1. amorphous SiO₂ bearing 4.1 OH groups per square nanometer, C atom (in a molecule with no bond to the surface; bonded to H, 2 C and Hf; one of 5 alike) of intact adsorbed HfCp(NMe2)3, coverage 0.69 per nm²: r²SCAN ΔSCF on r²SCAN+rVV10 geometries (remark: not checked against measurements; one small patch, and a learned potential made the glass; the surface is metastable, as it has a lower form; at best metastable, as a reacted form is lower) C 1s core-level shift with respect to C bound to H, 2 C and Hf in gas-phase CpHf(NMe2)3 0.64 eV, initial-state part of the C 1s shift (relative to C bonded to H, 2 C and Hf in gaseous HfCp(NMe2)3) 1.11 eV, final-state (screening) part of the C 1s shift (relative to C bonded to H, 2 C and Hf in gaseous HfCp(NMe2)3) -0.47 eV